[PET-OMAD-S (machine-learned potential)] Ta3WRu2 in Imma (remark: without LO-TO splitting): highest-frequency Γ mode without LO–TO splitting = 213 cm^-1
[PET-OMat-S (machine-learned potential)] Nb2Cu3Al in P63/mmc (remark: without LO-TO splitting): highest-frequency Γ mode without LO–TO splitting = 388 cm^-1
[PET-MAD-S 1.6 (machine-learned potential)] La2RhSn4 in Amm2 (remark: without LO-TO splitting): highest-frequency Γ mode without LO–TO splitting = 214 cm^-1
[PET-OMat-S (machine-learned potential)] Co3NiCu2 in P-6m2 (remark: without LO-TO splitting): highest-frequency Γ mode without LO–TO splitting = 280 cm^-1
[MACE-MPA-0 (machine-learned potential)] Hf5CuZn4 in P4/mmm (remark: without LO-TO splitting): highest-frequency Γ mode without LO–TO splitting = 157 cm^-1
[DFT-PBEsol] Mg2ZnN2 in C2/m (remark: without LO-TO splitting): highest-frequency Γ mode without LO–TO splitting = 667 cm^-1
[SevenNet-0 (machine-learned potential)] ScZr3Cu4 in P4/mmm (remark: without LO-TO splitting): highest-frequency Γ mode without LO–TO splitting = 166 cm^-1
[MACE-MPA-0 (machine-learned potential)] Ti2Pd3Ag in P4/mmm (remark: without LO-TO splitting): highest-frequency Γ mode without LO–TO splitting = 225 cm^-1